Relaxed structures from a DFT study of B on Al's site next to Zr on Al's site in AlN (P63mc)

They can include metastable forms, forms that only their symmetry keeps from distorting, and reference structures, such as a clean host or a free molecule. Many lattices were held, and may come from another functional. Learned potentials proposed many of the starting structures, and made any amorphous part.

A supercell with the defect (78 Al, 1 B, 80 N and 1 Zr atoms, charge +1), relaxed in r2SCAN:
160
Lattice="-12.4285 0 0 6.2142 -5.3817 9.9579 -1.5536 13.4542 0" pbc="T T T"
Al -12.421 1.752 0.015
Al -9.319 1.793 0.009
Al -6.223 1.811 0.004
Al -3.087 1.75 0.004
Al -10.883 4.471 0.005
Al -7.78 4.473 0.007
Al -4.65 4.462 0
Al -1.539 4.456 0.01
Al -6.238 7.119 0.001
Al -3.074 7.108 0.005
Al -12.43 7.182 0.001
Al -9.335 7.169 0.002
Al -10.883 9.876 0.005
Al -7.825 9.865 0.003
Al -1.525 9.913 0.009
Al -12.473 12.579 0.004
Al -6.197 12.64 0.006
B -3.085 12.639 0.029
N -1.556 -0.884 1.69
N -10.875 -0.893 1.895
N -7.764 -0.899 1.896
N -4.659 -0.888 1.893
N -9.317 1.798 1.911
N -6.215 1.798 1.901
N -3.109 1.791 1.895
N 0.01 1.796 1.91
N -10.875 4.484 1.909
N -7.771 4.483 1.908
N -4.658 4.484 1.899
N -1.547 4.479 1.911
N -9.324 7.177 1.903
N -6.212 7.176 1.894
N -3.105 7.171 1.898
N -0.001 7.182 1.903
N -10.876 9.871 1.899
N -7.765 9.865 1.894
N -1.559 9.869 1.896
N -4.657 9.869 1.965
Al -1.551 0.888 2.435
Al -1.571 11.681 2.43
Al -10.868 0.897 2.493
Al -7.764 0.896 2.491
Al -4.664 0.909 2.495
Al -9.324 3.591 2.507
Al -6.215 3.59 2.494
Al -3.106 3.583 2.487
Al 0.007 3.586 2.505
Al -10.878 6.277 2.495
Al -7.77 6.276 2.488
Al -4.661 6.274 2.497
Al -1.546 6.274 2.495
Al -3.079 8.95 2.521
Al -9.328 8.973 2.489
Al -6.24 8.954 2.522
Al 0.005 8.975 2.494
Al -10.876 11.663 2.489
Al -7.766 11.662 2.49
Al -4.641 11.714 2.469
N -0.016 -1.782 4.345
N -1.555 0.882 4.348
N -9.32 -1.796 4.39
N -6.208 -1.797 4.389
N -3.093 -1.778 4.362
N -7.763 0.895 4.389
N -4.663 0.899 4.39
N 1.558 0.893 4.388
N -9.325 3.597 4.426
N -6.215 3.591 4.394
N -3.108 3.585 4.386
N 0.008 3.591 4.419
N -7.761 6.284 4.381
N -4.662 6.283 4.396
N -1.554 6.284 4.394
N 1.551 6.279 4.405
N -9.319 8.978 4.38
N -6.219 8.969 4.407
N -3.103 8.967 4.4
N 0.002 8.979 4.394
Al -7.765 -0.9 4.979
Al -4.658 -0.895 4.976
Al -1.55 -0.893 4.981
Al 1.549 -0.904 4.965
Al -9.318 1.783 4.972
Al -6.215 1.797 4.982
Al -3.103 1.788 4.965
Al -0.004 1.777 4.958
Al -7.757 4.501 4.982
Al -4.66 4.485 4.979
Al -1.563 4.489 4.971
Al 1.553 4.497 5.015
Al -9.311 7.187 4.954
Al -6.218 7.173 4.999
Al -3.108 7.174 4.993
Al -0.003 7.186 4.98
Al -7.774 9.867 4.996
Al -4.658 9.876 4.969
Al -1.553 9.882 4.97
Al 1.563 9.867 4.989
N -9.304 7.195 6.832
N -6.22 -3.597 6.899
N -3.107 -3.584 6.87
N -0.002 -3.577 6.869
N 3.127 -3.601 6.899
N -7.762 -0.905 6.877
N -4.661 -0.902 6.876
N -1.556 -0.901 6.874
N 1.556 -0.91 6.872
N -6.216 1.8 6.884
N -3.105 1.791 6.87
N -0.004 1.774 6.861
N 3.112 1.776 6.87
N -7.756 4.514 6.889
N -4.661 4.49 6.876
N -1.569 4.492 6.868
N -6.227 7.173 6.904
N -3.108 7.176 6.892
N 0.001 7.189 6.885
N 1.555 4.51 6.993
Al -0.047 3.561 7.415
Al 3.158 3.561 7.416
Al 1.59 6.376 7.447
Al -6.213 -1.803 7.474
Al -3.109 -1.796 7.472
Al -0.002 -1.791 7.471
Al 3.116 -1.803 7.469
Al -7.757 0.882 7.467
Al -4.662 0.894 7.466
Al -1.563 0.887 7.467
Al 1.554 0.883 7.456
Al -6.209 3.597 7.467
Al -3.119 3.585 7.46
Al -7.802 6.311 7.502
Al -4.668 6.28 7.475
Al -1.549 6.283 7.466
Al 3.12 8.939 7.507
Al -6.209 8.974 7.474
Al -3.108 8.977 7.466
Al -0.005 8.991 7.465
N -0.116 3.52 9.319
N 3.24 3.504 9.323
N 4.689 -4.657 9.445
N -4.65 -4.482 9.37
N -1.551 -4.482 9.368
N 1.541 -4.444 9.36
N -6.218 -1.833 9.375
N -3.113 -1.8 9.37
N -0.004 -1.784 9.369
N 3.128 -1.827 9.373
N -4.67 0.89 9.369
N -1.574 0.877 9.367
N 1.559 0.889 9.364
N 4.682 0.862 9.369
N -6.216 3.614 9.369
N -3.136 3.585 9.363
N -4.688 6.287 9.375
N -1.51 6.279 9.373
N 4.481 6.384 9.436
N 1.727 6.553 9.383
Zr 1.58 4.543 9.857
Al -3.11 7.181 9.956
